We ran r2SCAN meta-GGA on CuMg2AlTe4 (copper magnesium aluminum telluride) (I-42m, tetragonal) and found that its mean electronic dielectric constant ε∞ is 6.484 and its zero-frequency electronic refractive index (directional average) is 2.546. We ran r²SCAN+D3(BJ) on SrIn2O4 (C2) and found that its mean electronic dielectric constant ε∞ is 4.034 and its zero-frequency electronic refractive index (directional average) is 2.009. We ran r²SCAN+D3(BJ)-ATM on Rb2SeCl4IBr (I4mm, tetragonal) and found that its mean electronic dielectric constant ε∞ is 3.836, its zero-frequency electronic refractive index (directional average) is 1.958 and its ne − no is 0.226. We ran r2SCAN meta-GGA on Ac2NOBr (I-4m2) and found that its mean electronic dielectric constant ε∞ is 4.787 and its zero-frequency electronic refractive index (directional average) is 2.188. When RbH2SeI (Pmma) is calculated with r2SCAN meta-GGA, the mean electronic dielectric constant ε∞ is 2.684 and the zero-frequency electronic refractive index (directional average) is 1.638. When scheelite-type HfGeO4 is calculated with DFT (PBEsol), the mean electronic dielectric constant ε∞ is 4.756, the zero-frequency electronic refractive index (directional average) is 2.181 and the ne − no is -0.065. We ran DFT (PBEsol) on Li2GeSeTe (P21/m) (remark: doubtful) and found that its mean electronic dielectric constant ε∞ is 9.934 and its zero-frequency electronic refractive index (directional average) is 3.152. We ran DFT (PBEsol) on Y3AlSb4 (yttrium aluminum antimonide) (R3m, rhombohedral) (remark: doubtful) and found that its mean electronic dielectric constant ε∞ is 9.801 and its zero-frequency electronic refractive index (directional average) is 3.131. When ε-Bi2O3 (Pccn) is calculated with DFT (PBEsol), the mean electronic dielectric constant ε∞ is 5.878 and the zero-frequency electronic refractive index (directional average) is 2.425. In experiments on Bi2O3 (P21/c), the refractive index is 2.45 (at 589 nm). When InHOS (P21/m, monoclinic) is calculated with r²SCAN+D4, the mean electronic dielectric constant ε∞ is 4.382 and the zero-frequency electronic refractive index (directional average) is 2.093. We ran r²SCAN+D4 on AgBaIBr2 (C2/m, monoclinic) and found that its mean electronic dielectric constant ε∞ is 3.704 and its zero-frequency electronic refractive index (directional average) is 1.925. When Zn2CdRbCsO4 (Cm, monoclinic) is calculated with DFT (PBEsol), the mean electronic dielectric constant ε∞ is 4.272 and the zero-frequency electronic refractive index (directional average) is 2.067.